At the r²SCAN level, Ba(XeF2)5(AsF6)2 [Fmmm] shows an incompressibility of 18 GPa.